[r2SCAN+rVV10] tetragonal CdTe2Zn in No. 122: phonon free energy Fph(50 K) = 20 meV/atom, phonon free energy Fph(100 K) = 12 meV/atom, phonon free energy Fph(200 K) = -16 meV/atom, phonon free energy Fph(298 K) = -57 meV/atom, phonon free energy Fph(600 K) = -224 meV/atom, phonon free energy Fph(1000 K) = -507 meV/atom
[PBEsol+SOC] BaMg2Au2 in I4/mmm: plasma frequency along the a axis = 4.5 eV, plasma frequency ωp along c = 4.2 eV
[DFT (r2SCAN)] cubic Al2OSc6 in No. 225: maximum phonon frequency = 427 cm^-1, average phonon frequency ⟨ω⟩ = 210 cm^-1, Debye temperature ΘD based on the mean phonon frequency ⟨ω⟩ = 403 K, largest gap in the phonon spectrum = 101 cm^-1, vibrational zero-point energy = 39.1 meV/atom, cV(298 K) = 0.601 J g⁻¹ K⁻¹
[HSE06+SOC] tetragonal B2C2Lu in No. 127: relaxation-time-normalized electrical conductivity of the undoped crystal at 300 K = 630 ×10¹⁸ per Ω m s, relaxation-time-normalized electrical conductivity of the undoped crystal at 600 K = 630 ×10¹⁸ per Ω m s, relaxation-time-normalized electrical conductivity of the undoped crystal at 900 K = 630 ×10¹⁸ per Ω m s